Computed values

| formula | symmetry | case | theory | result |
|---|---|---|---|---|
| Ge1 Li1 Mg7 O32 V15 | Cm | - | r2SCAN+U | heat of formation -2.6 eV per atom |
| Hg7 Mg8 Rh1 Te16 | R3m | - | HSE06 | theoretical band-gap energy 0.8 eV |
| N4 O12 Sn1 | P2<sub>1</sub>/c | - | r2SCAN+rVV10 | heat of formation -0.5 eV per atom |
| Ba2NiScGeO3 | P4/nmm | (001) surface, no spin | r2SCAN+rVV10 | workfunction 1.9 eV |